1. TaPd intermetallic (space group P4/mmm): r²SCAN volume 16.1 Å^3/atom
2. ordered BaSe0.25Te0.75 (space group Pmmm): SevenNet-l3i5 (machine-learned potential) volume 42.3 Å^3/atom